Q: What does HSE06 ΔSCF on r2SCAN+rVV10 geometries give for a surface O atom (bonded to 4 Zn; 1.7 Å below the surface's top heavy atom; one of 6 alike) of (0001) face of wurtzite-structure ZnO after hydroxylation, carrying 5.6 OH bridges per nm² (remark: the slab has an unscreened polarization field; the slab's own field lowers the top's lines by roughly 0.2 eV against the substrate's)?
A: The core-level O 1s binding-energy shift (relative to the substrate's own line) is 0.06 eV.

Task: estimate the r2SCAN ΔSCF result for an O atom (neighbours Zn at 1.92 Å (which has 5 O), In at 2.02 Å (5 O), In at 2.06 Å (4 O); 2.77 Å from the defect) at an O vacancy holding two H (charge 0; as two H on metals; the missing O was bonded to 1 In, 1 Ga and 1 Zn; nearest metals Zn at 2.6 Å, In at 2.6 Å, Ga at 2.7 Å, Zn at 2.9 Å and Zn at 3.2 Å) in amorphous InGaZnO4 of low density (5.53 g/cm³) (remark: not checked against measurements; a learned potential made the glass).
Answer: core-level O 1s binding-energy shift (relative to its element's mean in the defect-free film) -0.90 eV

Task: estimate the r2SCAN ΔSCF result for an Ag interstitial (Ag_i) in m-HfO2 (charge +3, atom: O with 1 Ag at 1.97 Å and 3 Hf at 2.16 to 2.25 Å, 2.0 Å from the defect) (remark: such values missed their lab check).
Answer: core-level O 1s binding-energy shift (relative to the same site in the perfect crystal) 1.49 eV, core-level O 1s binding-energy shift (relative to the mean over O's sites in the perfect crystal) 1.25 eV, initial-state part of the O 1s shift (relative to the same site in the perfect crystal) 2.10 eV and final-state (screening) part of the O 1s shift (relative to the same site in the perfect crystal) -0.61 eV

Q: What does r2SCAN ΔSCF on HSE06 geometries give for an O atom (bonded to 3 Al at 1.80 to 1.89 Å; 4.8 Å into the amorphous Al2O3 from the interface) in a stack of amorphous Al2O3 on amorphous InGa3Zn2O8 (remark: atoms' shifts narrowly missed their lab check; one small model of the interface; includes this model's interface dipole)?
A: The core-level O 1s binding-energy shift (relative to the mean line inside the amorphous InGa3Zn2O8) is -0.36 eV.

Q: What does HSE06 ΔSCF on r2SCAN geometries give for the O atom (of those within 4 Å) whose 1s level changes most at an O vacancy (charge +2) in amorphous In-Zn oxide (In:Zn = 1:3) (remark: not checked against measurements; a learned potential made the glass; without the cell's charged background, about 0.2 eV higher per unit of positive charge; some sites include a lasting rearrangement of the glass)?
A: The core-level O 1s binding-energy shift (relative to its element's mean in the defect-free film, mean over 16 sites) is 0.24 eV, the core-level O 1s binding-energy shift (relative to its element's mean in the defect-free film, lowest of 16 sites) is -0.62 eV, the core-level O 1s binding-energy shift (relative to its element's mean in the defect-free film, highest of 16 sites) is 0.92 eV, the core-level O 1s binding-energy shift (relative to its element's mean in the defect-free film, mean over the 4 sites where it's bonded to 2 In and 2 Zn) is 0.24 eV, the core-level O 1s binding-energy shift (relative to its element's mean in the defect-free film, mean over the 6 sites where it's bonded to 1 In and 3 Zn) is 0.35 eV and the core-level O 1s binding-energy shift (relative to its element's mean in the defect-free film, mean over the 3 sites where it's bonded to 4 Zn) is 0.33 eV.

Q: What does RPBE ΔSCF on r2SCAN+rVV10 geometries give for an O atom (bonded to Al and 2 Ru of the surface) of reacted N2O (split into N2 (on Ru) and O (on Al and Ru)) on bare RuAl(110) (coverage 1.00 per nm²) (remark: not checked against measurements; other products may be lower)?
A: The core-level O 1s binding-energy shift (relative to O bonded to N in gaseous N2O, after adding the adsorbate-free surface's work function) is -7.14 eV.

Q: What does r2SCAN ΔSCF give for As on Si's site next to Sn on Si's site in alpha-quartz SiO2 in P3221 (charge +1, atom: O with 1 As at 1.67 Å and 1 Sn at 2.00 Å, 1.7 Å from the defect) (remark: such values missed their lab check)?
A: The core-level O 1s binding-energy shift (relative to the perfect crystal) is 1.47 eV, the initial-state part of the O 1s shift (relative to the perfect crystal) is 2.35 eV and the final-state (screening) part of the O 1s shift (relative to the perfect crystal) is -0.88 eV.

Q: What does r2SCAN ΔSCF give for a substitutional W impurity at the Hf site (W_Hf) in ordered Hf0.5Zr0.5O2 in Pc (polar orthorhombic phase, Hf and Zr in alternate (001) planes, charge +2, atom: O with 1 W at 1.84 Å, 1 Hf at 2.32 Å and 1 Zr at 2.39 Å, 1.8 Å from the defect) (remark: such values missed their lab check)?
A: The core-level O 1s binding-energy shift (relative to the same site in the perfect crystal) is 1.27 eV, the core-level O 1s binding-energy shift (relative to the mean over O's sites in the perfect crystal) is 1.05 eV, the initial-state part of the O 1s shift (relative to the same site in the perfect crystal) is 1.67 eV and the final-state (screening) part of the O 1s shift (relative to the same site in the perfect crystal) is -0.40 eV.

Q: What does HSE06 ΔSCF on r2SCAN geometries give for an O atom (of a hydroxyl; neighbours Zn at 1.96 Å (which has 5 O), Zn at 2.05 Å (4 O), In at 2.25 Å (5 O); H at 0.976 Å; 0.98 Å from the defect) at interstitial H (charge +1; as a hydroxyl; nearest metals Zn at 2.3 Å, Zn at 2.5 Å, In at 2.7 Å, Zn at 2.7 Å and In at 2.9 Å) in amorphous In-Zn oxide (In:Zn = 1:1) (remark: a learned potential made the glass; includes a lasting rearrangement of the glass; without the cell's charged background, about 0.2 eV higher per unit of positive charge)?
A: The core-level O 1s binding-energy shift (relative to its element's mean in the defect-free film) is 2.07 eV.

Task: estimate the HSE06 ΔSCF on r2SCAN geometries result for an O atom (neighbours Zn at 1.94 Å (which has 4 O), In at 2.10 Å (5 O), In at 2.16 Å (5 O), Zn at 2.21 Å (4 O); 2.56 Å from the defect) at interstitial H (charge -1; as H on metal; nearest metals Zn at 1.6 Å, In at 2.1 Å, Zn at 2.6 Å, Zn at 3.2 Å and Zn at 3.2 Å) in amorphous In-Zn-O with In:Zn = 1:5 (remark: not checked against measurements; a learned potential made the glass; usually not the lowest form at this charge; without the cell's charged background, about 0.2 eV higher per unit of positive charge).
Answer: core-level O 1s binding-energy shift (relative to its element's mean in the defect-free film) 0.13 eV

Task: estimate the r2SCAN ΔSCF result for an O atom (neighbours Zn at 1.94 Å (which has 4 O), Ga at 1.99 Å (5 O), In at 2.19 Å (6 O), In at 2.37 Å (6 O); 1.52 Å from the defect) at an O vacancy (charge +2; the missing O was bonded to 3 In and 1 Zn; nearest metals Zn at 2.1 Å, In at 2.2 Å, In at 2.3 Å, In at 2.3 Å and Ga at 3.4 Å) in amorphous indium gallium zinc oxide with an atomic ratio of In:Ga:Zn = 10:1:1 (remark: not checked against measurements; a learned potential made the glass; without the cell's charged background, about 0.2 eV higher per unit of positive charge).
Answer: core-level O 1s binding-energy shift (relative to its element's mean in the defect-free film) 0.34 eV

Task: estimate the PBEsol ΔSCF on r2SCAN geometries result for a substitutional Al impurity at the Si site (Al_Si) in zircon-type ZrSiO4 (charge -1, atom: O with 1 Al at 1.73 Å and 2 Zr at 2.04 to 2.20 Å, 1.7 Å from the defect) (remark: such values missed their lab check).
Answer: core-level O 1s binding-energy shift (relative to the perfect crystal) -1.09 eV

Task: estimate the LAK ΔSCF on r2SCAN geometries result for an O atom (neighbours Ga at 1.82 Å (which has 4 O), Ga at 1.83 Å (4 O), Zn at 2.06 Å (4 O); 3.9 Å from the defect) at an O vacancy (charge 0; the missing O was bonded to 1 In, 1 Ga and 1 Zn; nearest metals Zn at 1.7 Å, In at 2.0 Å, Ga at 2.6 Å, Zn at 3.2 Å and Ga at 3.6 Å) in amorphous indium gallium zinc oxide with an atomic ratio of In:Ga:Zn = 1:3:2 (remark: not checked against measurements; a learned potential made the glass).
Answer: core-level O 1s binding-energy shift (relative to its element's mean in the defect-free film) -0.02 eV

Q: What does r2SCAN ΔSCF give for a substitutional Li impurity at the In site (Li_In) in bixbyite In2O3 (charge 0, on the In site with 6 O at 2.13 to 2.23 Å, atom: O with 1 O at 1.51 Å, 1 Li at 2.10 Å and 2 In at 2.32 to 2.36 Å, 2.1 Å from the defect) (remark: such values missed their lab check)?
A: The core-level O 1s binding-energy shift (relative to the perfect crystal) is 1.80 eV, the initial-state part of the O 1s shift (relative to the perfect crystal) is 1.61 eV and the final-state (screening) part of the O 1s shift (relative to the perfect crystal) is 0.19 eV.

Task: estimate the HSE06 ΔSCF on r2SCAN geometries result for an O atom (neighbours Ga at 1.81 Å (which has 3 O), Zn at 1.99 Å (5 O), In at 2.12 Å (5 O); 2.75 Å from the defect) at an O vacancy holding two H (charge 0; as two H on metals; the missing O was bonded to 1 Ga and 2 Zn; nearest metals Zn at 1.8 Å, Zn at 1.9 Å, Ga at 2.4 Å, Zn at 3.3 Å and Ga at 3.3 Å) in amorphous In-Ga-Zn oxide (In:Ga:Zn = 1:1:4) (remark: not checked against measurements; a learned potential made the glass).
Answer: core-level O 1s binding-energy shift (relative to its element's mean in the defect-free film) -0.39 eV

Q: What does PBEsol ΔSCF on HSE06 geometries give for an O atom (bonded to 2 Si at 1.62 to 1.64 Å with an angle of 148°; 0.4 Å into the Si0.5Ge0.5 from the interface) in a stack of SiO2 on relaxed Si0.5Ge0.5(001) (remark: atoms' shifts narrowly missed their lab check; one small model of the interface; the alloy is an ordered stand-in; includes this model's interface dipole)?
A: The core-level O 1s binding-energy shift (relative to the mean line inside the amorphous SiO2) is -1.41 eV, the initial-state part of the O 1s shift (relative to the mean line inside the amorphous SiO2) is -0.04 eV and the final-state (screening) part of the O 1s shift (relative to the mean line inside the amorphous SiO2) is -1.37 eV.